Computed values

MoF6* + SiI3* → MoF5* + SiFI3* on Si-terminated h-MoSi2(10-11)
functional: harmonic transition-state theory on optB88-vdW//rev-vdW-DF2
remark: the same calculation in rev-vdW-DF2 missed its lab check on barriers; the surface itself rearranges; an adsorbate has partly split; a much lower path may exist; only an estimate, as no saddle converged; further bonds break past the saddle
log10 of the site-normalized forward rate constant in s⁻¹ at unit coverages, 200 °C: -7.2
log10 of the site-normalized forward rate constant in s⁻¹ at unit coverages, 300 °C: -3.9
log10 of the site-normalized forward rate constant in s⁻¹ at unit coverages, 400 °C: -1.5

atomic H adsorbed on Si-terminated CoSi2(111) precovered with 0.7 iPr-dad per nm², 1.49 nm² cell, iPr-dad: 1,4-diisopropyl-1,4-diazabutadiene
functional: r2SCAN+rVV10//rev-vdW-DF2
remark: the same calculation in rev-vdW-DF2 missed its lab check on clean surfaces
formation energy relative to H2(g): -0.51 eV

interstitial O near the interface of amorphous HfO2 on amorphous In2O3, 2.5 Å into the amorphous HfO2 from interface 1, bonded to 2 Hf + 1 O at charge +2, bonded to 3 Hf at charge -2
functional: HSE
remark: one site in one model; a metastable level; its depth differs with its charge; this method missed its lab check; includes rebonding
configuration coordinate displacement ΔQ for the +2/+1 transition: 19.3 amu^½ Å

clean ZrN(100), etch step CHF3(g) → CHF2 (on 2 Zr) + F (on 1 Zr) (CHF3 breaking its C-F bond), 1.36 nm² supercell
functional: r2SCAN+rVV10
remark: its electronic state is in doubt
fluorine-carbon distance in the transition-state geometry, for the bond that breaks: 1.70 Å
lower-bound estimate of the imaginary harmonic frequency at the transition state: 761 cm^-1

TiI4 adsorbed on bare monoclinic ZrO2(-111), coverage 0.75 per nm², intact
functional: HSE06-D3//r2SCAN+rVV10
remark: not checked against measurements; at best metastable, as a reacted form is lower in r2SCAN+rVV10
adsorption energy, negative when adsorption is favourable: -4.02 eV

an extra Ir atom in hydrogenated amorphous silicon carbide (SiC:H) with 42% H, charge +1, Fermi level at mid-gap, mean over cells' lowest sites
functional: DD-PBE0 on r2SCAN geometries
remark: not checked against measurements; the glass is a bond-switching model
E_sol vs. isolated Ir atom: -4.86 eV

reaction Ti(N(CH3)2)2Cl2* + Si* → Ti(N(CH3)2)2Cl* + SiCl* on Si-terminated C54-TiSi2(111) precovered with 8.8 Si per nm², supercell area of 1.82 nm²
functional: harmonic transition-state theory on RPBE//rev-vdW-DF2
remark: the search may have missed a lower arrangement of the layer; the barrier may be too low, as DFT didn't follow the whole path; may be too fast, as any rise to the separated fragments isn't counted
log10 of the site-normalized forward rate constant in s⁻¹ at unit coverages, 200 °C: 3.2
log10 of the site-normalized forward rate constant in s⁻¹ at unit coverages, 300 °C: 4.5
log10 of the site-normalized forward rate constant in s⁻¹ at unit coverages, 400 °C: 5.5

Lu–Re pair (neutral atoms, isolated), lowest state identified, spin-unrestricted SCF
functional: scalar-relativistic r2SCAN
Nα − Nβ at R = 0.4 Å: 2
Nα − Nβ at R = 0.45 Å: 2
Nα − Nβ at R = 0.6 Å: 0.00
Nα − Nβ at R = 0.7 Å: 0.00
Nα − Nβ at R = 0.8 Å: 0.00
Nα − Nβ at R = 0.9 Å: 0.00

BaZrO3 (perovskite, 8 f.u. cell, 1 Zn in place of Zr, 2 La in place of Ba), stress-free P1 cell, most stable ordering found, pseudocubic frame with a ≤ b ≤ c
functional: PBEsol on r2SCAN+rVV10 geometries
remark: not checked against measurements
average Born effective charge of Zr along the a axis: 5.82 e
average Zr Born charge Z* parallel to b: 5.82 e
mean cc component of the Born effective charge tensor of Zr: 5.86 e
average Born effective charge of Zn along the a axis: 2.74 e
average Zn Born charge Z* parallel to b: 2.66 e
mean cc component of the Born effective charge tensor of Zn: 2.64 e

amorphous In-Ga-Zn-O (In:Ga:Zn = 1:2:1), Zn atom (bonded to 4 O at 1.94 to 2.06 Å), undefected host, quenched structure no. 7
functional: r2SCAN with semicore states
remark: such values missed their lab check; a learned potential made the glass
⁶⁷Zn quadrupole coupling C_Q (eQV_zz/h): 17.9 MHz

TiN [Fm-3m], A step (close-packed, with a square microfacet) on the Ti-ended (111) surface, unreconstructed, one layer high
functional: RPBE on rescaled PBEsol geometries
remark: the same calculation in r2SCAN+rVV10 missed its lab check; a single point with large forces left, so relaxing it would change the energy; the unreconstructed terrace may be unstable against steps
line energy of an isolated step (extrapolated from terraces 4.3 to 12.0 Å wide): -230.5 meV/Å

AuSn [P6_3/mmc], NiAs-type phase, under pure shear stress on (0001) along [1-100]
functional: r²SCAN
shear component of the Cauchy stress at an imposed shear strain of 1.4%: 0.39 GPa
shear component of the Cauchy stress at an imposed shear strain of 3.5%: 0.94 GPa
shear component of the Cauchy stress at an imposed shear strain of 7%: 1.74 GPa
shear component of the Cauchy stress at an imposed shear strain of 10.5%: 2.44 GPa
shear component of the Cauchy stress at an imposed shear strain of 12.2%: 2.66 GPa
shear component of the Cauchy stress at an imposed shear strain of 13%: 2.69 GPa